Relaxed structures from a DFT study of interstitial O near the interface of amorphous HfO2 on amorphous InGa3Zn2O8

They can include metastable forms and reference structures, such as a clean host or a free molecule. Learned potentials proposed many of the starting structures, and made any amorphous part.

A periodic cell (Ga30Hf40In10O161Zn20, charge +2), relaxed in HSE06:
261
Lattice="11 0 0 0 11 0 0 0 25.96" pbc="T T T"
O 6.202 8.442 0.022
Ga 0.815 4.878 0.074
O 0.579 1.292 0.354
Ga 1.763 9.371 0.526
O 4.49 5.76 0.645
O 4.313 10.976 0.672
Zn 4.764 1.875 0.936
O 10.22 5.886 0.9
O 0.391 8.153 0.883
O 3.41 8.473 0.851
In 9.744 2.394 1.048
O 7.709 9.947 1.293
O 1.756 5.527 1.567
Zn 7.281 0.808 1.717
O 7.142 5.815 1.661
Zn 7.007 7.962 1.752
In 9.763 9.769 1.821
Zn 5.642 4.553 1.895
O 1.051 10.351 1.965
Ga 1.373 1.232 2.1
O 3.114 1.997 2.124
O 6.199 2.625 2.111
Ga 4.502 9.761 2.091
Ga 0.474 6.772 2.239
In 3.443 6.788 2.244
O 0.54 2.951 2.338
O 8.898 7.756 2.389
O 9.322 0.849 2.487
Zn 2.442 3.81 2.455
Ga 8.848 5.698 2.484
O 9.031 3.783 2.571
O 5.173 8.026 2.881
O 5.781 0.03 3.017
O 4.107 4.896 3.144
O 1.749 7.797 3.111
Zn 7.552 2.998 3.464
O 10.531 5.83 3.527
O 3.348 10.152 3.489
Zn 3.98 1.015 3.643
Ga 10.911 4.011 3.749
Ga 1.526 9.596 3.725
O 10.284 9.57 3.97
O 1.174 0.705 4.092
O 8.097 6.013 4.319
O 1.704 4.199 4.419
In 10.083 0.729 4.495
In 8.984 7.92 4.519
Ga 6.7 10.565 4.522
Ga 3.209 5.059 4.731
Ga 5.374 7.733 4.741
O 6.988 8.785 4.793
O 3.45 6.848 4.932
O 10.184 2.907 5.035
O 8.068 0.727 5.058
O 6.68 3.46 5.053
O 3.634 2.063 5.221
Ga 7.216 5.098 5.593
O 1.601 9.212 5.586
O 5.787 6.25 5.808
Zn 5.325 2.386 5.937
O 5.777 0.273 5.97
In 1.9 1.175 6.013
Ga 2.741 7.963 6.194
O 4.201 4.459 6.402
O 4.569 8.58 6.413
O 9.701 7.837 6.466
O 10.855 0.287 6.574
Zn 10.981 9.271 6.653
Ga 7.612 1.036 6.844
Ga 10.487 3.335 6.787
Ga 4.754 10.289 7.127
O 1.137 2.649 7.282
O 7.931 5.126 7.315
O 3.533 4.748 7.393
O 10.551 5.067 7.358
O 3.041 10.947 7.366
Zn 5.652 7.142 7.503
O 9.154 2.234 7.601
O 6.402 2.263 7.562
Ga 9.162 6.528 7.639
O 2.075 7.355 7.783
O 8.386 10.662 7.844
Ga 10.011 0.52 8.264
O 7.392 7.571 8.299
Zn 0.931 5.841 8.37
O 5.827 10.359 8.589
In 7.764 3.539 8.715
O 0.394 9.782 8.659
Ga 7.478 9.359 8.895
Ga 2.212 10.277 8.886
Zn 1.781 2.608 9.02
O 4.588 6.513 9.043
Zn 5.527 1.459 9.168
O 3.826 2.832 9.164
O 10.229 6.859 9.23
Ga 2.871 7.35 9.523
Ga 4.238 4.593 9.625
O 3.503 9.132 9.554
O 2.354 5.467 9.763
O 1.951 0.722 9.937
O 6.155 4.565 9.885
Ga 10.74 8.669 10.043
O 9.951 0.974 10.068
O 7.213 1.986 10.07
O 8.978 9.286 10.156
In 6.434 6.661 10.274
O 8.938 4.122 10.437
O 6.468 8.842 10.523
O 1.356 7.859 10.633
Ga 9.603 5.836 10.708
Ga 4.88 9.856 10.694
O 4.82 0.677 10.751
O 1.301 3.082 10.811
Ga 8.348 0.926 11.04
Zn 0.524 0.424 11.172
In 3.286 1.942 11.207
O 8.238 6.855 11.244
Zn 7.2 3.483 11.537
O 3.747 4.122 11.508
Ga 1.871 4.767 11.556
O 10.99 5.237 11.725
Ga 8.012 8.823 11.738
O 5.14 6.706 11.905
O 0.097 9.603 11.892
In 10.263 3.131 12.055
O 7.745 10.684 12.237
O 4.519 9.373 12.4
O 8.35 2.123 12.494
Ga 1.141 8.039 12.528
Ga 4.828 5.109 12.622
O 0.022 1.326 12.822
O 2.135 6.32 12.843
O 2.843 0.948 12.94
O 6.283 4.117 13.044
Zn 5.723 8.107 13.231
O 1.442 3.756 13.313
O 10.603 7.366 13.396
O 7.626 8.245 13.405
Zn 10.4 10.441 13.494
Zn 3.458 10.209 13.659
O 9.81 4.131 13.87
Hf 0.277 5.513 13.911
Hf 7.427 0.814 14.122
Hf 1.602 1.956 14.126
O 2.11 8.611 14.075
O 4.303 5.226 14.406
Zn 8.934 7.428 14.566
O 5.739 2.021 14.747
Hf 3.19 6.933 14.744
O 8.949 10.7 14.749
O 4.93 7.936 14.984
Hf 5.759 4.002 15.099
O 0.573 10.839 15.056
O 6.137 10.61 15.263
O 8.476 2.141 15.352
O 1.677 5.675 15.395
O 3.053 2.434 15.512
O 3.301 10.569 15.541
O 7.352 5.048 15.627
O 10.083 5.947 15.621
O 0.416 2.244 15.748
Hf 9.158 4.079 15.854
Hf 9.971 0.873 16.111
Hf 4.611 0.962 16.137
O 7.963 7.879 16.181
Hf 1.562 9.471 16.176
Hf 6.182 8.864 16.444
O 2.707 7.693 16.61
O 10.996 8.112 16.705
O 5.412 3.991 17.069
O 10.972 4.136 17.085
Hf 0.691 6.215 17.106
Hf 1.845 3.008 17.164
O 10.144 10.396 17.488
O 5.966 1.23 17.61
O 5.497 7.205 17.573
Hf 9.143 8.51 17.748
O 8.459 4.288 17.757
Hf 6.867 5.634 17.829
O 3.511 1.881 17.888
O 9.546 1.855 17.874
O 4.944 9.742 17.897
O 7.503 9.715 17.892
O 2.151 10.096 17.908
O 2.19 4.844 18.021
Hf 3.695 8.094 18.437
O 1.068 1.788 18.555
O 8.255 6.863 18.701
Hf 5.283 2.85 18.807
Hf 10.077 3.664 18.929
O 10.766 5.778 18.931
O 1.667 7.523 18.988
Hf 10.08 0.432 19.243
Hf 6.419 10.959 19.203
Hf 2.687 0.511 19.312
O 6.124 4.753 19.456
O 10.144 8.456 19.545
O 3.844 6.457 19.66
O 6.919 2.104 19.799
Hf 1.79 5.635 19.925
O 4.64 0.953 19.984
O 3.277 9.436 20.078
O 8.368 10.822 20.103
O 0.779 10.809 20.182
O 0.755 3.904 20.329
O 8.896 4.543 20.316
O 9.896 2.086 20.438
O 4.189 3.463 20.422
Hf 9.465 6.532 20.455
Hf 0.969 8.793 20.496
O 6.14 9.77 20.9
O 2.386 1.596 21.124
Hf 4.736 5.347 21.174
Hf 7.566 3.31 21.258
O 0.408 6.816 21.273
O 8.061 7.722 21.325
Hf 0.585 2.274 21.505
O 2.664 5.629 21.746
Hf 4.381 9.083 21.839
Hf 8.086 9.666 21.793
O 10.252 9.483 21.934
Hf 4.22 2.024 21.978
O 6.624 4.948 21.992
O 5.275 7.212 21.999
O 2.276 8.475 22.123
O 6.219 2.182 22.51
O 9.117 5.769 22.53
O 4.254 10.992 22.526
O 8.688 2.801 22.881
O 4.224 3.981 22.875
Hf 7.215 6.727 22.931
Hf 1.622 6.814 23.046
O 0.504 3.45 23.113
O 0.432 0.937 23.215
O 7.088 8.779 23.441
O 8.647 10.775 23.487
Hf 10.642 10.173 23.725
Hf 9.685 4.321 23.776
O 3.18 1.732 24.033
O 0.366 8.253 24.001
O 4.226 8.951 23.977
Hf 7.096 2.245 24.392
O 5.77 5.989 24.426
O 3.061 6.358 24.398
O 0.261 5.815 24.454
Hf 3.938 10.883 24.55
O 6.081 0.355 24.71
Hf 1.272 2.152 24.657
Hf 4.101 4.492 24.742
O 8.367 6.826 24.76
O 8.039 4.002 24.965
O 1.938 10.352 24.973
Hf 7.477 9.945 25.113
Hf 4.618 7.479 25.258
O 5.419 3.061 25.412
Hf 10.155 7.387 25.356
O 10.657 3.491 25.493
O 2.304 3.818 25.47
O 9.58 9.45 25.481
Zn 7.23 5.544 25.736
O 8.187 1.371 25.916

A periodic cell (Ga30Hf40In10O161Zn20, charge -1, net moment 1 μB), relaxed in HSE06:
261
Lattice="11 0 0 0 11 0 0 0 25.96" pbc="T T T"
Ga 0.819 4.952 0.091
O 0.607 1.465 0.54
Ga 1.75 9.481 0.609
O 4.304 10.998 0.644
O 4.441 5.779 0.768
O 10.262 5.976 0.857
O 0.281 8.334 0.886
O 3.332 8.497 0.904
Zn 4.824 1.866 1.027
In 9.755 2.491 1.126
O 7.851 9.941 1.195
O 1.777 5.7 1.537
Zn 7.364 0.82 1.663
O 7.151 5.904 1.702
Zn 7.055 8.032 1.75
In 9.811 9.818 1.936
Zn 5.619 4.65 2.011
O 1.035 10.474 2.033
O 6.202 2.748 2.084
Zn 2.623 3.918 2.139
Ga 4.526 9.846 2.101
O 3.192 2.019 2.179
Ga 0.439 6.897 2.22
Ga 1.424 1.367 2.277
O 0.768 3.191 2.532
O 8.939 3.838 2.476
In 3.398 6.838 2.529
O 8.948 7.804 2.45
O 9.281 0.944 2.569
Ga 8.861 5.728 2.577
O 5.893 0.095 2.82
O 5.248 8.154 2.755
O 1.642 7.957 3.127
O 4.024 4.772 3.265
Zn 7.5 3.125 3.471
O 10.579 5.865 3.478
O 3.369 10.261 3.482
Ga 1.527 9.752 3.788
Zn 3.969 1.111 3.865
Ga 0.215 4.215 3.976
O 10.234 9.708 4.043
O 1.189 0.836 4.165
O 8.205 6.048 4.358
Ga 6.624 10.752 4.456
In 10.02 0.844 4.597
O 3.659 6.984 4.649
In 8.91 8.041 4.58
Ga 5.404 7.864 4.652
O 6.969 8.982 4.704
O 10.214 3.032 5.013
O 6.6 3.614 5.027
O 1.687 4.873 4.956
Ga 3.476 4.49 5.059
O 3.462 2.503 5.177
O 7.985 0.692 5.292
O 5.266 0.514 5.47
Ga 7.215 5.209 5.632
O 1.613 9.28 5.596
O 6.004 6.538 5.745
Ga 2.801 7.963 5.938
In 1.809 1.468 6.173
Zn 5.219 2.762 6.153
O 4.532 8.714 6.286
O 10.859 0.485 6.538
O 9.611 8.05 6.505
Zn 10.975 9.422 6.664
Ga 10.321 3.556 6.779
O 4.219 4.487 6.8
Zn 1.351 5.466 6.823
Ga 4.671 10.445 6.851
O 10.466 5.35 6.971
Ga 7.451 0.723 7.075
O 1.169 3.278 7.135
O 3.074 0.162 7.339
O 7.965 5.126 7.329
O 2.171 7.092 7.422
Zn 5.647 7.364 7.395
O 6.447 2.196 7.561
Ga 9.178 6.612 7.614
O 9.311 2.475 7.846
O 6.232 10.428 7.84
O 8.667 10.797 8.1
O 7.436 7.603 8.249
Ga 10.191 0.864 8.419
O 0.484 9.563 8.588
O 1.051 1.133 8.667
Ga 4.24 4.69 8.741
In 7.71 3.576 8.754
O 4.582 6.672 8.832
Ga 7.63 9.354 8.838
Ga 2.148 10.409 8.801
Zn 1.735 3.009 8.946
O 3.762 2.858 9.116
Zn 5.416 1.683 9.153
Ga 2.742 7.257 9.247
O 10.094 6.831 9.256
O 3.45 9.102 9.3
O 6.01 4.6 9.552
O 2.542 5.365 9.611
Ga 10.746 8.516 9.925
In 6.336 6.634 10.103
O 7.09 2.065 10.185
O 9.01 9.245 10.211
O 9.869 1.095 10.335
O 6.397 8.935 10.328
O 2.049 0.32 10.411
O 4.729 0.538 10.467
O 8.854 4.11 10.554
O 1.37 7.759 10.564
Ga 4.692 9.733 10.615
Ga 9.549 5.829 10.722
O 1.255 3.067 10.806
Ga 8.199 0.915 11.088
In 3.289 1.945 11.119
O 8.093 6.806 11.203
Zn 0.383 0.293 11.273
Ga 1.929 4.803 11.366
Zn 7.312 3.491 11.696
O 3.583 3.938 11.749
O 0.01 5.22 11.675
Ga 7.917 8.772 11.663
O 5.163 6.623 11.836
O 0.067 9.478 11.941
In 10.342 3.013 12.003
O 7.592 10.639 12.243
O 4.412 9.259 12.329
Ga 4.781 5.018 12.506
Ga 1.141 7.967 12.464
O 8.34 2.034 12.605
O 2.117 6.286 12.803
O 3.053 1.017 12.973
O 0.108 1.248 12.976
O 6.225 4.063 13.081
Zn 5.671 8.007 13.158
O 1.346 3.708 13.39
O 10.58 7.308 13.386
O 7.568 8.232 13.361
Zn 10.382 10.274 13.537
Zn 3.429 10.187 13.602
O 9.731 4.101 13.799
Hf 0.254 5.439 13.843
Hf 7.444 0.771 14.116
Hf 1.744 1.97 14.103
O 2.104 8.57 14.057
O 4.275 5.234 14.341
Zn 8.925 7.44 14.481
Hf 3.168 6.893 14.689
O 5.797 1.966 14.787
O 8.908 10.623 14.77
O 4.918 7.907 14.946
Hf 5.586 3.935 15.104
O 0.424 10.55 15.14
O 1.652 5.663 15.35
O 6.094 10.548 15.27
O 8.566 2.075 15.373
O 3.232 2.549 15.52
O 3.212 10.619 15.492
O 7.229 4.961 15.638
O 10.052 5.878 15.598
O 0.658 1.95 15.826
Hf 9.059 4.059 15.775
Hf 10.01 0.778 16.112
Hf 4.636 0.888 16.13
O 7.983 7.838 16.128
Hf 1.597 9.37 16.176
Hf 6.181 8.787 16.392
O 2.756 7.631 16.605
O 0.001 8.021 16.747
O 10.951 3.998 16.992
Hf 0.628 6.095 17.04
O 5.374 3.954 17.124
Hf 1.895 2.923 17.172
O 10.064 10.328 17.539
O 5.984 1.185 17.618
O 5.512 7.148 17.568
O 8.459 4.225 17.732
Hf 9.133 8.434 17.734
Hf 6.838 5.54 17.827
O 4.92 9.702 17.832
O 3.516 1.774 17.882
O 9.591 1.78 17.895
O 7.462 9.607 17.896
O 2.148 10.037 17.922
O 2.149 4.782 18
Hf 3.708 8.042 18.43
O 1.103 1.772 18.632
O 8.241 6.785 18.684
Hf 5.28 2.777 18.834
Hf 10.089 3.593 18.891
O 10.763 5.699 18.9
O 1.691 7.482 19.01
Hf 6.407 10.885 19.174
Hf 2.683 0.448 19.331
Hf 10.083 0.379 19.272
O 6.15 4.665 19.497
O 10.132 8.363 19.54
O 3.856 6.368 19.626
O 6.923 2.049 19.815
Hf 1.787 5.591 19.902
O 4.636 0.91 19.989
O 3.325 9.386 20.079
O 8.345 10.764 20.07
O 0.789 10.73 20.188
O 8.906 4.479 20.296
O 4.165 3.416 20.436
O 0.745 3.881 20.356
Hf 9.45 6.471 20.445
O 9.911 2.035 20.463
Hf 0.959 8.721 20.477
O 6.115 9.71 20.872
O 2.373 1.536 21.167
Hf 4.723 5.306 21.182
Hf 7.557 3.288 21.255
O 0.402 6.763 21.27
O 8.03 7.648 21.317
Hf 0.591 2.271 21.541
O 2.663 5.605 21.73
Hf 8.049 9.608 21.75
Hf 4.374 9.048 21.878
O 10.216 9.425 21.886
Hf 4.207 2.001 22.012
O 6.608 4.921 22.018
O 5.244 7.168 22.008
O 2.285 8.443 22.1
O 6.209 2.18 22.514
O 9.106 5.737 22.524
O 4.277 10.969 22.547
O 8.697 2.801 22.878
O 4.207 3.974 22.899
Hf 7.186 6.69 22.959
Hf 1.642 6.789 23.049
O 0.543 3.44 23.16
O 0.384 0.955 23.28
O 7.032 8.753 23.388
O 8.593 10.777 23.379
Hf 10.598 10.158 23.653
Hf 9.694 4.316 23.786
O 3.166 1.738 24.026
O 0.434 8.278 23.982
O 4.165 8.931 24.039
Hf 7.1 2.252 24.404
O 0.268 5.83 24.421
O 3.068 6.342 24.413
O 5.742 5.992 24.509
Hf 3.933 10.883 24.578
O 6.107 0.357 24.717
Hf 1.278 2.133 24.738
O 8.368 6.844 24.749
Hf 4.14 4.497 24.771
O 8.021 4.048 24.93
Hf 7.474 9.904 25.054
O 1.911 10.492 25.053
Hf 10.168 7.431 25.316
O 9.54 9.431 25.283
O 5.422 3.037 25.386
Hf 4.545 7.485 25.41
O 10.668 3.544 25.523
O 2.333 3.823 25.586
Zn 7.256 5.565 25.798
O 8.24 1.45 25.919
O 6.19 8.468 25.949
